Relaxed structures from a DFT study of interstitial Cl in ScAl7N8 (Cm)

They can include metastable forms and reference structures, such as a clean host or a free molecule. Learned potentials proposed many of the starting structures, and made any amorphous part.

A periodic cell (Al28ClN32Sc4, charge -3), relaxed in r2SCAN with forces of up to 0.15 eV/Å left:
65
Lattice="-5.0116 6.3218 5.4805 5.0116 6.3218 -5.4805 -5.0257 6.3218 -5.484" pbc="T T T"
Sc 0.081 12.409 -10.705
Al -0.311 11.299 -8.261
N -0.697 9.569 -7.405
Al -2.595 9.51 -7.274
Al -2.638 12.698 -7.207
N -0.793 12.78 -7.085
Al -0.009 6.433 -5.535
N 1.84 6.487 -5.549
Sc 0.02 9.517 -5.511
N 2.095 9.478 -5.49
Al -4.948 9.415 -5.377
N -3.018 9.47 -5.384
Al 0.004 12.576 -5.407
Sc -5.075 12.752 -5.411
N -3.01 12.694 -5.344
Al 2.566 7.891 -4.561
N -5.602 7.905 -4.53
Al -2.424 7.857 -4.533
N -0.567 7.873 -4.476
N -5.592 10.977 -4.542
Al -2.471 11.091 -4.507
Al -2.276 14.209 -4.505
N -0.594 11.111 -4.421
N -5.888 14.284 -4.408
Cl -4.101 16.315 -4.364
Al -4.909 7.688 -2.803
N -3.014 7.883 -2.756
Al -4.931 11.075 -2.795
Al -5.004 14.336 -2.767
N -2.155 4.624 -2.743
N 1.922 7.936 -2.748
Al 0.016 7.977 -2.686
N -3.057 11.098 -2.718
N -3.027 14.231 -2.72
Al -0.211 4.742 -2.592
Al 0.039 11.046 -2.65
N 1.721 4.781 -2.506
N -5.404 9.427 -2.172
Al -2.513 6.241 -1.928
Al -7.287 9.438 -1.946
Al -2.56 9.469 -1.916
N -5.52 12.669 -1.899
Al -2.269 3.078 -1.785
N -0.567 6.467 -1.844
N -0.638 9.524 -1.761
Al -7.409 12.607 -1.822
N -0.578 12.56 -1.78
Al -2.464 12.651 -1.788
N -0.391 2.996 -1.682
Sc -5.075 9.339 -0.124
N -7.126 9.382 -0.138
N -3.088 6.215 -0.035
N -2.947 9.385 -0.042
N -7.739 12.567 0.012
Al -1.018 9.589 0.153
Al -2.438 4.697 0.917
Al -7.102 11.007 0.884
N -5.148 11.165 0.914
Al -2.706 7.778 1.003
Al -3.115 11.198 1.032
N -5.392 7.699 1.145
N -1.313 11.177 1.082
N -3.028 4.714 2.752
Al -4.922 7.775 2.919
N -3.064 7.844 2.862

A periodic cell (Al28ClN32Sc4, charge -3, atomic moments summing to 0.9 μB), relaxed in r2SCAN with forces of up to 0.24 eV/Å left:
65
Lattice="-5.0116 6.3218 5.4805 5.0116 6.3218 -5.4805 -5.0257 6.3218 -5.484" pbc="T T T"
Sc 0.067 12.407 -10.715
Al -0.357 11.159 -8.175
N -0.816 9.449 -7.425
Al -2.67 9.467 -7.265
Al -2.61 12.696 -7.234
N -0.738 12.776 -7.176
Sc 0.055 9.581 -5.597
Al -0.013 6.449 -5.525
N 1.839 6.481 -5.548
N 2.143 9.466 -5.47
Al 0.057 12.497 -5.482
Al -4.978 9.419 -5.401
N -3.057 9.459 -5.376
N -2.969 12.681 -5.375
Sc -5.034 12.751 -5.398
Al 2.572 7.887 -4.56
N -5.596 7.906 -4.537
Al -2.419 7.862 -4.529
N -0.562 7.898 -4.479
N -5.582 10.98 -4.541
Al -2.467 11.075 -4.514
Al -2.257 14.183 -4.513
N -0.605 11.106 -4.415
N -5.856 14.296 -4.424
Cl -4.095 16.406 -4.283
Al -4.936 7.754 -2.815
Al -4.933 11.073 -2.794
Al -5.027 14.297 -2.763
N -2.167 4.705 -2.723
N -3.036 7.849 -2.737
N 1.937 7.941 -2.746
Al 0.038 7.998 -2.705
Al 0.028 11.048 -2.66
N -3.061 11.091 -2.72
N -3.038 14.242 -2.733
Al -0.203 4.764 -2.592
N 1.724 4.776 -2.504
N -5.422 9.443 -2.151
Al -7.305 9.447 -1.928
Al -2.561 9.463 -1.91
N -5.529 12.648 -1.894
Al -2.308 3.128 -1.788
Al -2.411 6.293 -1.841
N -0.513 6.496 -1.828
N -0.638 9.525 -1.753
Al -7.422 12.603 -1.82
N -0.596 12.56 -1.782
Al -2.478 12.656 -1.793
N -0.411 3.005 -1.724
Sc -5.086 9.334 -0.105
N -7.157 9.384 -0.112
N -3.027 6.246 -0.006
N -2.946 9.396 -0.036
N -7.745 12.577 0.013
Al -1.005 9.598 0.159
Al -2.429 4.698 0.925
Al -7.097 11.032 0.896
N -5.151 11.168 0.92
Al -2.683 7.793 1.016
Al -3.111 11.195 1.033
N -5.384 7.65 1.092
N -1.307 11.175 1.12
N -3.036 4.71 2.759
N -3.1 7.816 2.849
Al -4.952 7.763 2.881

A periodic cell (Al28ClN32Sc4, charge -2, atomic moments summing to 0.5 μB), relaxed in r2SCAN with forces of up to 0.38 eV/Å left:
65
Lattice="-5.0116 6.3218 5.4805 5.0116 6.3218 -5.4805 -5.0257 6.3218 -5.484" pbc="T T T"
Al 0.064 11.162 -8.334
N -0.415 9.496 -7.583
Al 2.367 9.489 -7.464
Al -2.304 9.484 -7.32
Al -2.427 12.602 -7.256
N -0.54 12.61 -7.22
Cl -4.099 8.626 -5.86
Sc -0.05 9.538 -5.52
N 2.104 9.501 -5.522
Sc -4.983 12.52 -5.49
Al -4.961 15.79 -5.472
N -3.001 15.787 -5.455
N -2.052 9.614 -5.428
N -2.897 12.595 -5.43
Sc -4.984 6.419 -5.299
Al -2.249 7.907 -4.559
N -5.549 14.249 -4.583
N -5.643 17.245 -4.563
N -0.294 7.744 -4.467
Al 2.164 7.775 -4.451
N -5.772 10.96 -4.479
Al -2.188 11.137 -4.479
Al -2.434 14.189 -4.541
N -0.28 11.273 -4.385
N -3.078 4.784 -2.795
Al -4.982 7.788 -2.847
N -2.99 7.947 -2.776
Al -4.966 10.98 -2.798
N -3.034 11.041 -2.767
Al -4.952 14.192 -2.816
N -3.084 14.161 -2.77
Al 0.001 4.711 -2.743
N 1.949 4.707 -2.696
N 1.87 7.845 -2.56
Al 0.023 7.864 -2.648
Al 0.102 11.121 -2.611
N -0.8 3.199 -1.985
N -5.578 9.414 -1.976
Al -2.498 6.332 -1.891
N -0.627 6.28 -1.928
N -5.491 12.607 -1.901
N -0.608 12.66 -1.869
Al -7.466 9.439 -1.832
Al -2.413 9.491 -1.848
N -0.509 9.493 -1.821
Al -7.389 12.635 -1.842
Al -2.479 12.621 -1.826
Al -0.987 3.08 0.027
Al -4.917 6.384 0.038
N -3.01 6.376 -0.043
Sc -4.984 9.444 -0.031
N -2.927 9.453 -0.031
N -3.109 12.533 -0.032
N -7.734 12.622 -0.023
Al -5.008 12.562 -0.036
Al -2.4 7.913 0.895
Al -2.469 11.014 0.923
Al -7.422 11.072 0.917
Al -2.646 4.82 0.99
N -5.573 7.826 1.009
N -5.55 11.099 0.965
N -1.049 1.577 1.135
N -2.98 7.885 2.693
N -3.029 4.731 2.838
Al -4.982 7.91 2.8

A periodic cell (Al28ClN32Sc4, charge -2, atomic moments summing to 0.6 μB), relaxed in r2SCAN with forces of up to 0.49 eV/Å left:
65
Lattice="-5.0116 6.3218 5.4805 5.0116 6.3218 -5.4805 -5.0257 6.3218 -5.484" pbc="T T T"
Al 0.043 11.062 -8.158
Al 2.549 9.415 -7.288
N -0.632 9.554 -7.322
Al -2.658 15.778 -7.263
Al -2.482 9.528 -7.214
N -0.534 12.636 -7.22
Al -2.514 12.65 -7.228
N -3.475 15.935 -5.555
N -3.294 12.592 -5.528
N -2.95 6.28 -5.413
N 1.973 6.298 -5.439
Al -4.961 9.432 -5.408
N 2.063 9.414 -5.445
N -3.023 9.49 -5.394
Sc -0.008 9.503 -5.41
Al -2.521 11.179 -4.569
N -0.601 11.265 -4.557
N -0.594 7.767 -4.538
N -5.606 7.94 -4.476
Al -2.47 7.867 -4.521
Al 2.548 7.865 -4.512
Al -3.552 14.286 -4.534
Cl -1.501 14.404 -4.498
N -5.569 10.829 -4.366
N -5.495 14.263 -4.43
N -5.613 17.413 -4.385
Al 0.026 4.696 -2.764
Al 0.013 7.867 -2.775
N -3.039 11.119 -2.776
Al -0.02 11.127 -2.785
N -3.071 4.655 -2.738
N 1.929 4.736 -2.686
Al -5.052 7.895 -2.691
N -3.122 7.889 -2.709
N 1.903 7.854 -2.726
Al -4.947 10.922 -2.592
N -3.34 14.232 -2.563
Al -5.211 14.202 -2.533
N -0.617 6.29 -2.07
Al -2.462 6.259 -1.951
N -0.594 9.489 -1.997
N -0.627 12.706 -1.972
N -5.81 9.388 -1.891
Al -2.495 9.535 -1.874
N -0.492 3.11 -1.796
N -5.567 12.523 -1.756
Al -2.544 12.681 -1.848
Al -7.43 12.55 -1.734
N -2.672 6.076 -0.096
Sc -4.72 9.471 -0.083
Sc -0.349 6.156 -0.045
Al -4.702 6.305 0.015
N -2.46 9.539 0.022
Al -0.394 9.589 -0.039
Sc -10.016 12.631 -0.017
Al -4.988 12.552 0.046
Al -7.534 10.96 0.911
Al -2.395 4.584 1.011
N -4.212 7.749 0.977
Al -2.438 7.885 1.029
N -5.609 11.042 0.966
Al -2.421 11.113 1.02
Al -4.748 7.871 2.733
N -3.124 4.752 2.753
N -2.79 7.877 3.02

A periodic cell (Al28ClN32Sc4, charge +1), relaxed in r2SCAN with forces of up to 0.15 eV/Å left:
65
Lattice="-5.0116 6.3218 5.4805 5.0116 6.3218 -5.4805 -5.0257 6.3218 -5.484" pbc="T T T"
Al 0.048 11.062 -8.275
Al -2.369 9.457 -7.765
N -0.558 9.457 -7.513
Al 2.448 9.457 -7.436
Al -2.412 12.589 -7.302
N -0.514 12.603 -7.318
Cl -3.716 9.456 -5.982
Sc -4.982 6.388 -5.466
N -2.886 6.356 -5.466
Sc -0.084 9.456 -5.498
N 2.136 9.457 -5.496
Sc -4.982 12.526 -5.467
N -2.885 12.557 -5.466
Al -4.978 15.778 -5.478
N -3.035 15.778 -5.47
N -2.309 9.457 -5.058
Al -2.462 14.188 -4.577
N -5.574 14.257 -4.553
N -5.575 17.3 -4.554
Al 2.373 7.788 -4.458
Al -2.234 7.724 -4.373
N -0.361 7.721 -4.435
N -5.784 7.927 -4.43
N -5.784 10.988 -4.43
Al -2.234 11.19 -4.373
N -0.361 11.192 -4.436
N -3.087 4.731 -2.776
Al 0.012 4.735 -2.774
N 1.959 4.76 -2.841
Al -4.963 14.174 -2.793
N -3.087 14.183 -2.776
Al -4.995 7.893 -2.744
N -3.067 7.855 -2.7
Al -4.993 11.02 -2.744
N -3.066 11.057 -2.7
Al 0.081 7.845 -2.644
N 1.949 7.85 -2.626
Al 0.082 11.068 -2.645
N -0.661 3.135 -1.902
N -0.614 6.266 -1.911
N -5.608 9.457 -1.934
N -0.613 12.646 -1.911
Al -2.498 6.269 -1.83
Al -7.488 9.457 -1.818
Al -2.433 9.456 -1.846
N -0.523 9.457 -1.832
Al -7.423 12.647 -1.821
N -5.525 12.632 -1.836
Al -2.498 12.645 -1.831
Al -4.953 6.339 -0.009
N -3.048 6.313 -0.028
Sc -4.984 9.456 -0.007
N -2.91 9.456 -0.021
Al -4.953 12.575 -0.008
N -3.047 12.601 -0.029
Al -0.897 3.136 0.057
Al -2.425 7.856 0.838
Al -2.427 11.057 0.837
Al -7.475 11.048 0.904
Al -2.638 4.803 1.022
N -5.605 7.792 0.957
N -5.606 11.121 0.957
N -3.052 7.832 2.639
Al -4.999 7.856 2.707
N -3.062 4.743 2.855

A periodic cell (Al28ClN32Sc4, charge +1), relaxed in r2SCAN with forces of up to 0.22 eV/Å left:
65
Lattice="-5.0116 6.3218 5.4805 5.0116 6.3218 -5.4805 -5.0257 6.3218 -5.484" pbc="T T T"
Al 0.064 11.078 -8.287
Al -2.329 9.487 -7.489
N -0.464 9.473 -7.526
Al 2.425 9.461 -7.475
Al -2.418 12.605 -7.31
N -0.511 12.621 -7.32
N -2.348 9.563 -5.567
Sc -4.957 6.39 -5.48
Sc -0.039 9.462 -5.516
N 2.111 9.477 -5.514
Sc -5 12.575 -5.474
N -2.904 12.601 -5.491
Al -4.974 15.795 -5.476
N -3.021 15.772 -5.476
Cl -3.9 8.94 -5.178
Al -2.446 14.187 -4.576
N -5.573 17.322 -4.559
N -0.359 7.73 -4.465
Al 2.334 7.79 -4.492
N -5.805 11.02 -4.471
Al -2.26 11.173 -4.505
N -0.395 11.186 -4.472
N -5.59 14.288 -4.546
Al -2.199 7.662 -4.426
N -5.834 7.938 -4.445
N 1.968 4.727 -2.758
N -3.075 4.756 -2.785
Al -4.988 11.017 -2.791
N -3.046 11.017 -2.794
Al -4.953 14.181 -2.803
N -3.078 14.165 -2.789
Al 0.03 4.716 -2.741
Al -4.996 7.897 -2.745
N -3.027 7.858 -2.728
Al 0.078 7.854 -2.657
N 1.945 7.858 -2.654
Al 0.063 11.078 -2.672
N -5.604 9.467 -1.958
N -0.687 3.158 -1.896
N -0.607 6.28 -1.923
N -5.507 12.621 -1.86
Al -2.491 12.616 -1.86
N -0.608 12.648 -1.912
Al -2.486 6.285 -1.822
Al -7.491 9.465 -1.836
Al -2.418 9.453 -1.849
N -0.512 9.465 -1.838
Al -7.409 12.639 -1.826
Al -0.967 3.19 -0.019
Al -4.954 6.358 -0.005
N -3.053 6.361 -0.008
Sc -4.98 9.457 -0.018
N -2.914 9.471 -0.028
N -7.847 12.596 -0.002
Al -4.946 12.553 -0.026
N -3.048 12.573 -0.038
Al -2.44 7.912 0.911
Al -7.439 11.021 0.909
Al -2.43 11.036 0.891
Al -2.648 4.839 1.014
N -5.586 7.804 0.981
N -5.568 11.111 0.974
Al -4.992 7.9 2.749
N -3.076 4.75 2.832
N -3.046 7.899 2.755

A periodic cell (Al28ClN32Sc4, charge +3, atomic moments summing to 1.4 μB), relaxed in r2SCAN with forces of up to 0.17 eV/Å left:
65
Lattice="-5.0116 6.3218 5.4805 5.0116 6.3218 -5.4805 -5.0257 6.3218 -5.484" pbc="T T T"
N -0.925 11.154 -9.573
Al 0.115 11.139 -7.971
N -0.592 9.535 -7.426
Al -2.48 9.546 -7.34
Al -2.41 12.703 -7.305
N -0.477 12.742 -7.261
Al -4.724 15.57 -5.701
N -2.828 15.747 -5.55
Cl -3.056 6.398 -5.549
Al 0.059 6.382 -5.519
N 2.073 6.402 -5.511
Al -4.946 9.535 -5.477
Sc 0.033 9.518 -5.492
N 2.083 9.534 -5.505
N -2.994 9.559 -5.481
Sc -4.99 12.651 -5.504
N -2.92 12.687 -5.502
N -4.942 17.155 -4.819
Al -2.407 11.156 -4.581
Al -2.359 14.182 -4.564
N -5.541 14.376 -4.564
N -0.565 7.832 -4.528
Al 2.552 8.044 -4.509
N -5.578 8.064 -4.51
N -5.579 11.004 -4.526
N -0.53 11.198 -4.531
Al -2.355 8.224 -4.38
Al 0.081 7.889 -2.779
Al -4.939 7.97 -2.756
Al -4.912 11.071 -2.798
N -3.025 11.089 -2.779
Al 0.079 11.127 -2.776
Al -4.924 14.339 -2.803
N -3.037 14.312 -2.786
N -3.028 4.765 -2.696
Al 0.017 4.803 -2.693
N 1.886 4.818 -2.656
N 1.976 7.939 -2.738
N -3.037 7.999 -2.698
Al -7.298 12.704 -2.235
N -0.598 6.38 -1.952
N -5.568 9.539 -2.01
Al -2.532 12.701 -1.98
N -0.619 12.7 -2.024
Al -7.413 9.531 -1.933
N -0.461 9.504 -1.904
N -5.469 12.703 -1.892
Al -2.386 3.165 -1.808
N -0.49 3.185 -1.828
Al -2.45 6.401 -1.841
Al -2.384 9.578 -1.808
Sc -5.023 9.494 -0.07
Sc -0.559 12.708 -0.059
Al -4.902 6.383 0.047
N -2.964 6.393 -0.001
N -2.934 9.59 -0.017
Al -2.42 4.771 0.869
Al -2.403 8.024 0.867
N -5.516 7.852 0.98
Al -2.788 11.116 1.006
N -5.538 11.204 0.963
Al -7.376 10.833 1.073
N -3.022 4.795 2.69
Al -4.922 7.947 2.718
N -3.008 7.97 2.688

A periodic cell (Al28ClN32Sc4, charge -2, atomic moments summing to 0.5 μB), relaxed in r2SCAN with forces of up to 0.25 eV/Å left:
65
Lattice="-5.0116 6.3218 5.4805 5.0116 6.3218 -5.4805 -5.0257 6.3218 -5.484" pbc="T T T"
Sc 0.073 12.42 -10.755
Al -0.472 11.176 -8.326
N -0.717 9.542 -7.402
Al -2.621 9.483 -7.26
Al -2.583 12.688 -7.225
N -0.675 12.682 -7.175
N 1.819 6.492 -5.552
Al -0.027 6.434 -5.524
Sc 0.021 9.49 -5.504
N 2.094 9.482 -5.484
Al -4.956 9.426 -5.394
N -3.026 9.46 -5.378
Al 0.029 12.56 -5.422
N -2.936 12.685 -5.373
Sc -5.006 12.753 -5.377
Al 2.568 7.891 -4.568
Al -2.434 7.85 -4.52
N -5.595 7.91 -4.541
N -0.576 7.865 -4.451
N -5.583 10.981 -4.542
Al -2.452 11.077 -4.51
Al -2.261 14.201 -4.502
N -0.576 11.099 -4.437
N -5.867 14.292 -4.416
Cl -4.116 16.391 -4.317
Al -4.936 7.744 -2.81
Al -4.937 11.07 -2.791
Al -5.01 14.318 -2.759
N -2.236 4.704 -2.687
N -3.044 7.835 -2.738
N 1.96 7.93 -2.739
Al 0.054 7.982 -2.682
Al 0.034 11.047 -2.66
N -3.061 11.092 -2.727
N -3.035 14.243 -2.732
Al -0.2 4.76 -2.577
N 1.76 4.775 -2.516
N -5.421 9.43 -2.149
Al -7.305 9.453 -1.922
Al -2.577 9.457 -1.924
N -5.527 12.661 -1.894
Al -2.291 3.105 -1.785
Al -2.389 6.313 -1.825
N -0.502 6.48 -1.808
N -0.644 9.515 -1.777
Al -7.417 12.603 -1.818
N -0.594 12.568 -1.801
Al -2.481 12.655 -1.794
N -0.407 3.02 -1.713
N -7.157 9.392 -0.107
Sc -5.091 9.357 -0.099
N -2.96 9.378 -0.052
N -3.068 6.224 -0.017
N -7.75 12.574 0.017
Al -1.017 9.577 0.12
Al -2.432 4.698 0.928
Al -7.121 11.031 0.919
Al -2.694 7.786 1.01
N -5.17 11.173 0.951
Al -3.134 11.195 1.013
N -1.336 11.177 1.011
N -5.385 7.69 1.117
N -3.035 4.713 2.76
Al -4.931 7.781 2.898
N -3.072 7.837 2.858

A periodic cell (Al56ClN64Sc8, charge +1), relaxed in r2SCAN:
129
Lattice="-10.0372 -6.3218 -0.0035 10.0372 -6.3218 0.0035 0.0141 -6.3218 10.9645" pbc="T T T"
N -2.972 -9.483 0.008
Al 0.012 -9.483 0.037
N 1.969 -9.483 0.023
N -7.981 -6.332 0.006
Al -5.009 -6.329 0.025
N -3.065 -6.34 0.01
Sc -0.008 -6.324 0.005
N 2.057 -6.313 0.01
Al 5.029 -6.315 0.029
N 6.973 -6.304 0.013
Sc 10.028 -6.32 0.009
Al 0.024 -3.161 0.024
N 1.975 -3.161 0.029
Sc 4.999 -3.161 0.012
Al 2.531 -11.085 0.931
Al -2.492 -11.044 0.95
Al -7.484 -7.892 0.95
Al -2.491 -7.921 0.949
Al 2.531 -7.881 0.931
Al 7.562 -7.877 0.864
Al -2.475 -4.767 0.86
N -0.611 -10.971 0.987
N -0.611 -7.994 0.987
N -5.605 -7.808 1.002
N 4.408 -7.806 0.97
N -5.63 -4.838 0.966
Al 2.553 -4.752 0.953
N 4.433 -4.836 1.005
N -0.597 -4.649 0.982
N -0.596 -1.673 0.982
Al -0.009 -11.06 2.739
N 1.891 -11.08 2.733
Al -9.974 -7.901 2.728
Al -0.009 -7.906 2.739
N 1.891 -7.888 2.734
Al 5.014 -7.875 2.716
N 6.945 -7.857 2.654
Al -5.023 -4.77 2.712
N -3.092 -4.787 2.65
Al 0.064 -4.744 2.731
Al -4.994 -11.081 2.763
N -3.082 -11.083 2.773
N -8.086 -7.912 2.756
Al -4.994 -7.885 2.763
N -3.082 -7.883 2.772
N 1.952 -4.733 2.76
Al 7.66 -9.483 3.183
Al 2.459 -9.484 3.527
N -0.588 -3.161 3.494
Al 2.512 -12.645 3.643
Al -2.515 -9.483 3.648
N -0.617 -9.483 3.561
N 4.347 -9.483 3.572
N -5.638 -6.308 3.564
Al 2.512 -6.322 3.643
N 4.399 -6.336 3.567
Al -2.441 -12.659 3.653
N -0.533 -12.657 3.662
Al -7.471 -9.483 3.672
N -5.551 -9.483 3.668
Al -2.441 -6.307 3.653
N -0.533 -6.309 3.661
Cl 6.325 -9.483 4.969
N -2.913 -12.677 5.504
N 1.972 -12.656 5.481
Al 0.054 -12.627 5.497
Sc 5.03 -12.602 5.506
N -8.016 -9.483 5.481
Al -4.998 -9.482 5.509
N -3.034 -9.483 5.496
Sc 0.051 -9.483 5.477
N 2.188 -9.483 5.48
Al 4.161 -9.483 5.534
Sc 9.928 -9.483 5.508
Sc 5.029 -6.363 5.506
N -2.913 -6.289 5.504
Al 0.054 -6.338 5.497
N 1.973 -6.31 5.481
N 7.668 -9.483 5.953
Al 2.531 -14.252 6.426
Al -2.46 -11.063 6.421
Al -7.506 -11.035 6.423
Al -2.46 -7.903 6.421
N -0.435 -14.059 6.537
Al 2.449 -11.162 6.51
N -0.563 -11.132 6.465
N -5.606 -10.986 6.451
N 4.303 -11.013 6.539
N -5.606 -7.979 6.451
N 4.302 -7.952 6.539
N -0.563 -7.833 6.465
Al 2.448 -7.803 6.51
N -0.435 -4.906 6.536
Al -2.283 -14.063 6.61
Al 7.755 -11.225 6.614
Al -4.995 -11.051 8.217
N -3.078 -11.055 8.229
Al 5.037 -11.042 8.249
Al -4.995 -7.913 8.218
N -3.078 -7.911 8.229
Al 5.037 -7.923 8.248
N -3.093 -14.213 8.292
Al 0.096 -14.196 8.286
N 1.984 -14.208 8.268
Al -9.941 -11.091 8.283
N -8.054 -11.08 8.264
Al -0.008 -11.083 8.256
N 1.888 -11.086 8.29
N 6.945 -11.074 8.295
Al -0.008 -7.882 8.256
N 1.888 -7.879 8.29
N -5.626 -9.483 9.017
N 4.378 -9.482 9.041
Al 2.535 -15.804 9.138
N -5.54 -12.646 9.149
N -0.645 -12.646 9.051
Al -2.453 -9.483 9.123
Al 2.492 -9.483 9.141
N -0.645 -6.319 9.05
Al -2.436 -15.805 9.154
N -0.512 -15.804 9.15
Al 7.511 -12.654 9.157
Al -7.446 -12.643 9.162
Al -2.527 -12.634 9.154
Al 2.592 -12.644 9.166
N 4.497 -12.641 9.153
N -0.543 -9.482 9.151
N -2.951 -9.483 10.946
Sc 5.01 -15.805 10.955

A periodic cell (Al28ClN32Sc4, charge +1), relaxed in HSE06:
65
Lattice="-5.0116 6.3218 5.4805 5.0116 6.3218 -5.4805 -5.0257 6.3218 -5.484" pbc="T T T"
Al 0.045 11.06 -8.275
Al -2.364 9.456 -7.799
N -0.561 9.457 -7.502
Al 2.454 9.457 -7.44
Al -2.411 12.584 -7.301
N -0.514 12.603 -7.316
Cl -3.69 9.457 -5.987
Sc -4.983 6.387 -5.467
N -2.895 6.362 -5.465
Sc -0.091 9.457 -5.492
N 2.13 9.456 -5.497
Sc -4.984 12.527 -5.467
N -2.896 12.552 -5.465
Al -4.98 15.778 -5.477
N -3.035 15.778 -5.47
N -2.32 9.457 -5.047
Al -2.463 14.185 -4.58
N -5.571 14.252 -4.558
N -5.571 17.305 -4.558
Al 2.378 7.789 -4.456
Al -2.231 7.72 -4.364
N -0.361 7.726 -4.437
N -5.778 7.924 -4.435
N -5.778 10.989 -4.435
Al -2.231 11.193 -4.365
N -0.361 11.187 -4.437
N -3.089 4.728 -2.779
Al 0.009 4.732 -2.772
N 1.958 4.76 -2.85
Al -4.967 14.175 -2.794
N -3.089 14.185 -2.779
Al -4.997 7.894 -2.743
N -3.068 7.851 -2.694
Al -4.996 11.02 -2.743
N -3.068 11.062 -2.694
Al 0.08 7.841 -2.644
N 1.95 7.846 -2.624
Al 0.081 11.073 -2.644
N -0.658 3.135 -1.895
N -0.611 6.262 -1.903
N -5.606 9.457 -1.928
N -0.611 12.651 -1.903
Al -2.5 6.265 -1.83
Al -7.489 9.457 -1.819
Al -2.432 9.456 -1.849
N -0.521 9.457 -1.832
N -5.526 12.632 -1.835
Al -2.5 12.648 -1.83
Al -7.422 12.651 -1.82
Al -4.956 6.338 -0.004
N -3.049 6.308 -0.028
Sc -4.984 9.457 -0.008
N -2.916 9.457 -0.024
Al -4.955 12.576 -0.004
N -3.048 12.605 -0.028
Al -0.896 3.135 0.056
Al -2.424 7.855 0.832
Al -2.424 11.058 0.832
Al -7.475 11.05 0.901
Al -2.634 4.802 1.025
N -5.603 7.799 0.955
N -5.603 11.114 0.955
N -3.053 7.831 2.63
Al -5.002 7.859 2.708
N -3.061 4.745 2.857

A periodic cell (Al28ClN32Sc4, charge -2, net moment 1 μB), relaxed in HSE06:
65
Lattice="-5.0116 6.3218 5.4805 5.0116 6.3218 -5.4805 -5.0257 6.3218 -5.484" pbc="T T T"
Al 0.061 11.158 -8.33
N -0.408 9.49 -7.573
Al 2.365 9.49 -7.47
Al -2.296 9.485 -7.324
Al -2.427 12.599 -7.256
N -0.54 12.614 -7.223
Cl -4.094 8.615 -5.864
Sc -0.046 9.536 -5.516
N 2.101 9.503 -5.522
Sc -4.987 12.524 -5.487
Al -4.963 15.795 -5.47
N -3.002 15.786 -5.455
N -2.04 9.608 -5.432
N -2.908 12.589 -5.431
Sc -4.985 6.424 -5.323
Al -2.238 7.906 -4.556
N -5.547 14.247 -4.589
N -5.637 17.261 -4.569
N -0.284 7.748 -4.466
N -5.771 10.965 -4.482
Al -2.187 11.132 -4.482
Al -2.435 14.184 -4.545
Al 2.17 7.771 -4.448
N -0.28 11.267 -4.389
N -3.08 4.787 -2.798
Al -4.986 7.798 -2.843
N -2.988 7.945 -2.777
Al -4.971 10.982 -2.796
N -3.037 11.038 -2.77
Al -4.955 14.19 -2.819
N -3.085 14.159 -2.774
Al 0 4.707 -2.74
N 1.951 4.705 -2.696
N 1.869 7.844 -2.559
Al 0.02 7.862 -2.643
Al 0.098 11.125 -2.612
N -0.803 3.195 -1.982
N -5.58 9.421 -1.964
Al -2.495 6.334 -1.89
N -0.622 6.276 -1.917
Al -2.414 9.489 -1.85
N -5.493 12.608 -1.897
N -0.61 12.663 -1.87
Al -7.469 9.441 -1.831
N -0.509 9.495 -1.819
Al -7.392 12.64 -1.837
Al -2.482 12.618 -1.829
Al -0.989 3.078 0.033
Al -4.92 6.384 0.038
N -3.012 6.377 -0.041
Sc -4.984 9.446 -0.031
N -2.932 9.455 -0.032
N -3.108 12.532 -0.032
N -7.747 12.625 -0.018
Al -5.008 12.562 -0.032
Al -2.4 7.916 0.896
Al -2.465 11.014 0.924
Al -7.421 11.072 0.915
Al -2.645 4.824 0.993
N -5.572 7.831 1.003
N -5.547 11.093 0.965
N -1.042 1.567 1.13
N -2.981 7.888 2.693
N -3.03 4.735 2.839
Al -4.986 7.909 2.796

A periodic cell (Al28ClN32Sc4, charge -3), relaxed in HSE06:
65
Lattice="-5.0116 6.3218 5.4805 5.0116 6.3218 -5.4805 -5.0257 6.3218 -5.484" pbc="T T T"
Sc 0.083 12.405 -10.71
Al -0.315 11.299 -8.259
N -0.694 9.569 -7.397
Al -2.596 9.511 -7.276
Al -2.641 12.704 -7.201
N -0.797 12.777 -7.079
Al -0.011 6.437 -5.536
N 1.836 6.49 -5.55
Sc 0.019 9.517 -5.512
N 2.086 9.478 -5.488
Al -4.951 9.413 -5.376
N -3.02 9.469 -5.387
Al 0.002 12.574 -5.402
Sc -5.075 12.75 -5.41
N -3.02 12.696 -5.339
Al 2.568 7.892 -4.56
N -5.599 7.897 -4.536
Al -2.425 7.855 -4.536
N -0.567 7.88 -4.481
N -5.59 10.982 -4.548
Al -2.472 11.092 -4.51
Al -2.27 14.207 -4.505
N -0.593 11.103 -4.424
N -5.884 14.282 -4.412
Cl -4.098 16.308 -4.36
Al -4.911 7.684 -2.804
N -3.013 7.88 -2.76
Al -4.934 11.074 -2.799
Al -5.007 14.337 -2.767
N -2.152 4.628 -2.743
N 1.919 7.94 -2.747
Al 0.012 7.978 -2.687
N -3.058 11.101 -2.721
N -3.027 14.231 -2.724
Al -0.206 4.747 -2.59
Al 0.034 11.045 -2.649
N 1.728 4.784 -2.505
N -5.396 9.429 -2.162
Al -2.506 6.246 -1.927
Al -7.281 9.435 -1.942
Al -2.565 9.469 -1.924
N -5.521 12.671 -1.9
Al -2.276 3.08 -1.787
N -0.564 6.471 -1.837
N -0.646 9.524 -1.763
Al -7.409 12.604 -1.822
N -0.574 12.557 -1.772
Al -2.464 12.654 -1.789
N -0.398 2.996 -1.683
Sc -5.073 9.342 -0.12
N -7.112 9.379 -0.134
N -3.089 6.212 -0.033
N -2.952 9.379 -0.047
N -7.748 12.566 0.01
Al -1.023 9.589 0.152
Al -2.439 4.694 0.92
Al -7.097 11.008 0.882
N -5.14 11.166 0.913
Al -2.703 7.775 1.003
Al -3.107 11.203 1.034
N -5.386 7.703 1.143
N -1.307 11.177 1.077
N -3.029 4.711 2.755
Al -4.924 7.772 2.921
N -3.063 7.842 2.861
